Simulation summary

| Compound | Space group | Theory | Result |
|---|---|---|---|
| ordered Cs₁.₅Rb₀.₅HgSn | Pm | r2SCAN shifted to the HSE06 gap | refractive index n along [010] at λ = 589 nm 3.93; n (λ = 589 nm, E at 30° to a) 2.62; RI at 589 nm (49° from the c axis) 4.43 |
| SnTaTe₂ | P6₃/mmc | r2SCAN+rVV10 | average atomic basin volume of tin from Bader analysis 33.7 Å³; average atomic basin volume of tantalum from Bader analysis 16.0 Å³; average atomic basin volume of tellurium from Bader analysis 31.1 Å³ |
| Mn₂NbV₃O₁₂ | P1 | r2SCAN+U | bulk modulus 95 GPa |
| Mg₅ZrAg₄ | P4/mmm | r²SCAN | shear elastic modulus 35.8 GPa; modulus of elasticity in tension 91.9 GPa; Poisson's ratio σ 0.28; density 5.64 g/cm³; bulk modulus under hydrostatic loading 70.3 GPa; elastic anisotropy (universal index) 1.5 |
| BaRe2O8 | P-3m1 | r2SCAN+rVV10 | formation energy from the elements -2.16 eV per atom |
| CsScVI₆ | P312 | r2SCAN+U+rVV10 | electron density-of-states effective mass 4.9 m_0; CB effective density of states at 300 K 2.7e+20 cm⁻³; ΔE to next CB (same spin) 0.02 eV; opposite-spin CB edge relative to the overall CB minimum 0.05 eV; hole effective mass mp* 23 m_0; density of states effective mass of holes 9.3 m_0 |
| CuAgIn₄ | I4/mcm | r²SCAN | intraband plasma frequency 6.24 eV; RMS Fermi velocity 9.57 ×10⁵ m/s; resistivity–mean free path product (ρλ) 13.2 ×10⁻¹⁶ Ω m²; lowest plasma frequency ωp 6.09 eV; maximum Drude plasma frequency 6.52 eV; ρ0λ along the best axis 12.7 ×10⁻¹⁶ Ω m² |
| RbH2PO4 | I-42d | r²SCAN | magnitude of the H quadrupole coupling constant 0.033 MHz; frequency of the uppermost H NQR line 0.026 MHz; electric field gradient (EFG) Vzz at phosphorus nuclei 0.50 ×10²¹ V/m²; asymmetry parameter of the electric field gradient at P 0.00; electric field gradient (EFG) Vzz at oxygen nuclei 9.22 ×10²¹ V/m²; asymmetry parameter of the electric field gradient at O 0.53 |
| CrPS | P2₁3 | r2SCAN+SOC | Cr orbital moment for magnetization along the a axis -0.016 Bohr magnetons |
| LaGdCu₂O₂Te₂ | P4mm | r²SCAN | electron band mass 3.20 m_0 |
| Sr₂MnAsO₆ | I4/m | r2SCAN+U | magnitude of the Mn quadrupole coupling constant 15.7 MHz; frequency of the uppermost Mn NQR line 4.71 MHz; electric field gradient (EFG) Vzz at arsenic nuclei -9.80 ×10²¹ V/m²; asymmetry parameter of the electric field gradient at As 0.00; magnitude of the As quadrupole coupling constant 73.7 MHz; frequency of the uppermost As NQR line 36.8 MHz |
| Mn₂VSe₄ | C2/m | r²SCAN | DOS at EF 0.40 per eV per atom |
| CaCuSn | P6̄m2 | r²SCAN | partial DOS of Ca 3d states at EF per eV and Ca atom 0.21; partial DOS of Cu 3d states at EF per eV and Cu atom 0.072; partial DOS of Sn 5s states at EF per eV and Sn atom 0.016; partial DOS of Sn 5p states at EF per eV and Sn atom 0.42 |
| C₁₂H₉BBr₆MoN₄O₂ | P1̄ | r2SCAN+rVV10 | avg. Bader charge (Br) 0.04 e |
| ordered YTa₀.₅Nb₀.₅Si | P4̄m2 | r²SCAN | mean atomic volume 20.8 Å³ per atom |
| CsAg2AlF6 | R-3 | r²SCAN | avg. Bader charge (Cs) 0.92 e; avg. Bader charge (Ag) 0.78 e; avg. Bader charge (Al) 2.64 e; avg. Bader charge (F) -0.85 e |
| Sr6MnO8 | Fm-3m | r2SCAN+U | magnetization M 0.00 μB/atom |
| C₆H₉GdO₉ | P2₁ | r2SCAN+rVV10 | calculated electronic band gap 4.59 eV |
| AcMnPtO₆ | P312 | r²SCAN | saturation magnetization 0.19 T; spin polarization ratio at the Fermi level 100 % |
| La4Sn2P | C2/m | r²SCAN | DOS at EF 0.67 per eV per atom |
| C₁₁H₁₂Cl₂N₆O | P1̄ | r2SCAN+rVV10 | electron m* at 7° relative to [11̄0] 1.7 m_0; electron m* at 8° relative to [110] 6.9 m_0 |
| RbCuCl₂F | I4/mcm | r²SCAN | hole eff. mass (ab plane) 1.0 m_0; hole effective mass along c 2.2 m_0 |
| PtRhTe₃ | R3̄m | r2SCAN+rVV10 | CIELAB lightness 80; CIE a* -1; CIELAB b* -3; metric chroma C*ab 3 |
| Cs₂LiScAs₂ | Ibam | r2SCAN+rVV10 | c-axis electron effective mass 0.43 m_0; me* along a 0.75 m_0; effective electron mass in the b direction 1.1 m_0 |